First-principles data

AlPoBr (space group P2<sub>1</sub>/c) was studied in r²SCAN+rVV10, where its root mean square displacement (RMSD) of Al along the crystallographic a axis at 298 K equals 0.161 Å, its root-mean-square displacement of aluminum atoms along b at 298 K equals 0.129 Å, its rms vibrational amplitude of aluminum in the c direction at 298 K equals 0.129 Å, its root mean square displacement (RMSD) of Po along the crystallographic a axis at 298 K equals 0.148 Å, its root-mean-square displacement of polonium atoms along b at 298 K equals 0.134 Å and its rms vibrational amplitude of polonium in the c direction at 298 K equals 0.126 Å.

Within r²SCAN+rVV10, Ca<sub>4</sub>MgSe<sub>5</sub> (space group R-3m) is found to have an average second-order on-site IFC of Ca atoms of 86 N/m, an average second-order on-site IFC of Mg atoms of 51 N/m and an average second-order on-site IFC of Se atoms of 88 N/m.

Within DFT-r2SCAN, CuTi<sub>2</sub>O<sub>2</sub>(PO<sub>4</sub>)<sub>2</sub> (space group P2<sub>1</sub>/c) (at 300 K) is found to have an a-axis lattice thermal conductivity of 3.6 W/m·K, a lattice thermal conductivity along the b axis of 4.0 W/m·K and a lattice thermal conductivity along [001] of 3.1 W/m·K.

GeRuS (space group Pmn2<sub>1</sub>) (at 600 K) was studied in DFT-r2SCAN, where its third-order force as a percentage of the second-order force for classical thermal displacements equals 18, its four-phonon share of heat-carrying phonon scattering in per cent equals 4 and its off-diagonal contribution to lattice thermal conductivity in percent equals 3.

CuFeCr<sub>4</sub>Se<sub>8</sub> (space group F-43m) was studied in DFT-r2SCAN (remark: without LO-TO splitting), where its maximum zone-center phonon frequency (no LO-TO splitting) equals 285 cm^-1.

Within DFT-r2SCAN, Sr<sub>3</sub>Pd<sub>7</sub>B<sub>2</sub> (space group R-3m) is found to have an unscreened plasma frequency of 2.7 eV, an rms electron speed at E<sub>F</sub> of 0.48 ×10⁶ m/s, a logarithmic moment ω<sub>ln</sub> of the Eliashberg function of 17 meV, a root-mean-square phonon energy ħω_2 weighted by electron–phonon coupling of 31 meV, an Eliashberg function moment 2∫ω α²F(ω) dω of 150 meV² and a phonon energy ħω where cumulative λ(ω) reaches λ/2 of 15 meV.

Within DFT-r2SCAN, DyPdGa (space group Pnma) is found to have a λ<sub>ep</sub> of 0.55, a Σλ_ν/λ for the three lowest phonon branches (ν = 1–3) of 32 %, a superconducting T<sub>c</sub> without 4f moments of 1.1 K, a T<sub>c</sub> (anisotropic gap, no 4f moments) of 1.1 K, a superconducting transition temperature from the McMillan equation without 4f moments of 1.2 K and an Allen–Dynes T<sub>c</sub> neglecting 4f magnetic moments of 1.3 K.

Within r²SCAN + spin-orbit coupling, free holes in bertrandite (Be<sub>4</sub>Si<sub>2</sub>O<sub>7</sub>(OH)<sub>2</sub>) is found to have a Seebeck coefficient at 900 K and a carrier concentration of 1e+18 cm⁻³ of 838 μV/K, a Seebeck coefficient at 900 K and a carrier concentration of 1e+19 cm⁻³ of 639 μV/K, a Seebeck coefficient at 900 K and a carrier concentration of 1e+20 cm⁻³ of 441 μV/K and a Seebeck coefficient at 900 K and a carrier concentration of 1e+21 cm⁻³ of 244 μV/K.

Within DFT-r2SCAN, Sb2O3 (space group Pccn) is found to have a percent change in lattice parameter a per 1% change in volume of 0.63, a percent change in lattice parameter b per 1% change in volume of 0.23 and a percent c-axis strain at 1% volumetric strain of 0.14.

BaCu<sub>2</sub>SnS<sub>4</sub> (space group P3<sub>1</sub>21) was studied in DFT-r2SCAN (remark: signs depend on the cell's orientation), where its e<sub>11</sub> equals 0.14 C/m² and its e<sub>14</sub> equals -0.03 C/m².

Within r²SCAN+rVV10, CrMoS<sub>4</sub> (space group P-6m2) is found to have a phonon contribution to the Helmholtz free energy (T = 50 K) of 53 meV/atom, a phonon contribution to the Helmholtz free energy (T = 100 K) of 52 meV/atom, a phonon contribution to the Helmholtz free energy (T = 200 K) of 43 meV/atom, a phonon contribution to the Helmholtz free energy (T = 298 K) of 25 meV/atom, a phonon contribution to the Helmholtz free energy (T = 600 K) of -69 meV/atom and a phonon contribution to the Helmholtz free energy (T = 1000 K) of -251 meV/atom.

CoAuO2 (space group R-3m) (at 600 K) was studied in r²SCAN+U, where its a-axis lattice thermal conductivity equals 36 W/m·K, its lattice thermal conductivity along the b axis equals 36 W/m·K and its lattice thermal conductivity along [001] equals 19 W/m·K.

NiInCr4Se8 (space group F-43m) was studied in DFT-r2SCAN (remark: without LO-TO splitting), where its maximum zone-center phonon frequency (no LO-TO splitting) equals 291 cm^-1.

Within HSE06 + spin-orbit coupling, free holes in α-CaH<sub>2</sub> is found to have a Seebeck coefficient at room temperature and a carrier concentration of 1e+18 cm⁻³ of 621 μV/K, a Seebeck coefficient at room temperature and a carrier concentration of 1e+19 cm⁻³ of 423 μV/K, a Seebeck coefficient at room temperature and a carrier concentration of 1e+20 cm⁻³ of 235 μV/K and a Seebeck coefficient at room temperature and a carrier concentration of 1e+21 cm⁻³ of 88 μV/K.

Free holes in LiBaBS<sub>3</sub> (space group P2<sub>1</sub>/c) was studied in HSE06 + spin-orbit coupling, where its Seebeck coefficient at room temperature and a carrier concentration of 1e+18 cm⁻³ equals 547 μV/K, its Seebeck coefficient at room temperature and a carrier concentration of 1e+19 cm⁻³ equals 350 μV/K, its Seebeck coefficient at room temperature and a carrier concentration of 1e+20 cm⁻³ equals 165 μV/K and its Seebeck coefficient at room temperature and a carrier concentration of 1e+21 cm⁻³ equals 45 μV/K.

GaCr(BO<sub>3</sub>)<sub>2</sub> (space group R-3) was studied in r²SCAN+U, where its phonon contribution to the Helmholtz free energy (T = 50 K) equals 106 meV/atom, its phonon contribution to the Helmholtz free energy (T = 100 K) equals 106 meV/atom, its phonon contribution to the Helmholtz free energy (T = 200 K) equals 101 meV/atom, its phonon contribution to the Helmholtz free energy (T = 298 K) equals 92 meV/atom, its phonon contribution to the Helmholtz free energy (T = 600 K) equals 35 meV/atom and its phonon contribution to the Helmholtz free energy (T = 1000 K) equals -90 meV/atom.